Computed values

Crystal  System  Functional  Remark  Result
otherwise H-terminated diamond (111) surface  reaction BH3(g) → BH2* + H* (dissociative adsorption) at two neighbouring top atoms (bare C and bare C), surface cell area 0.88 nm²  r2SCAN+rVV10  this method missed its lab check on barriers; a spin crossing wasn't calculated; no saddle was found  activation barrier from the start of the path 0.00 eV
4H-SiC  vanadium-for-Si substitution next to a H interstitial defect, ground-state configuration in each charge state  DD-r2SCAN  not checked against measurements  relaxation volume in charge state 0 8.1 Å3; strain derivative of the formation energy in charge state 0 under tensile biaxial strain in the (001) plane -264 meV/%; rate of change of the formation energy with uniaxial-stress tensile strain along [100], q = 0, lowest value over orientations -111 meV/%; dE_f/dε for uniaxial stress ∥ [100] (ε > 0 in tension, q = 0, max. over orientations) -102 meV/%
Ru(C6H6) adsorbed on Ru/Si-terminated CsCl-type RuSi(110) precovered with 14.4 Si per nm²  0.97 nm² surface supercell  rev-vdW-DF2  the surface itself rearranges  net QTAIM charge on the adsorbate -0.41 e; work-function difference between the surface with and without the adsorbate -0.75 eV; largest harmonic frequency of the adsorbed species 3108 cm-1
SnF4 (001) surface  ligand transfer F* + SiCl3(CH3) → Cl* + SiFCl2(CH3), which hands Cl to a top Sn atom (originally bonded to 6 F), surface unit cell of 1.65 nm²  RPBE//r2SCAN+rVV10  r2SCAN+rVV10 missed its lab check on barriers  energy barrier from the adsorbed state 1.11 eV; energy of the TS referenced to the separated reactants 1.56 eV; E_a,rev (from the adsorbed products) 1.98 eV; overall activation barrier including product desorption (maximum energy increase from any state to a subsequent one) 1.56 eV
amorphous In-Ga oxide (In:Ga = 1:2)  O atom (bonded to 2 In and 1 Ga; 2.74 Å from the defect) at interstitial H (charge -1; as a hydroxyl; nearest metals In at 2.5 Å, In at 2.5 Å, Ga at 2.5 Å, Ga at 2.6 Å and In at 2.6 Å)  DFT-r2SCAN  not checked against measurements; a learned potential made the glass; metals trap two of the electrons, and in HSE06 such forms are almost never as stable as charge +1; without the cell's charged background, about 0.2 eV higher per unit of positive charge; with the core hole its sign may differ  initial-state oxygen 1s core-electron binding energy minus its mean value in the film without defects -0.28 eV; O 1s binding energy shift without final-state effects, relative to the same atom in the absence of the defect -0.30 eV
a-SiO2 (4.1 OH/nm²)  reaction O-H* + O-Ti(C5H5)(NMe2)2* → (O)2Ti(C5H5)(NMe2)* + HNMe2 (later ligand exchange; following O-H* + TiCp(NMe2)3 → O-Ti(C5H5)(NMe2)2* + HNMe2; the grafted Ti is bonded to one O of the surface), 1.45 nm² surface cell  transition-state theory on r2SCAN+rVV10  this method missed its lab check on barriers; one patch of a glass that a learned potential made  base-10 logarithm of the rate constant in s⁻¹ for crossing the activation barrier at 100 °C 9.4; base-10 logarithm of the rate constant in s⁻¹ for crossing the activation barrier at 200 °C 10.1; base-10 logarithm of the rate constant in s⁻¹ for crossing the activation barrier at 300 °C 10.5; base-10 logarithm of the rate constant in s⁻¹ for crossing the activation barrier at 400 °C 10.9
GaN, layered hexagonal, buckling suppressed by constraint, cation-site dopants Zn (8.33%) and Sn (8.33%)  zero external stress, random alloy modelled by one Ga40Zn4Sn4N48 SQS  r2SCAN+rVV10  not checked against measurements  unit-cell parameter a 3.334 angstrom; unit-cell dimension along the c axis 4.752 angstrom
added Y atom in a-W36Si14N50  atom relaxed after insertion at the largest voids, unweighted mean over sites  DFT-r2SCAN  this method missed its lab check; a learned potential made the glass; some hops don't start from their lowest state; an estimate, as the glass settled further at some sites; single hops understate the barrier to diffusion  solution energy at the saddle point of the lowest-barrier hop, relative to bulk Y -1.16 eV